First-principles data

- W2Mo2Te3S3Se2 in No. 6: r²SCAN+rVV10 mean nearest-neighbour (NN) distance of sulfur for a coordination number of 3 2.404 Å, mean nearest-neighbour (NN) distance of tellurium for a coordination number of 3 2.725 Å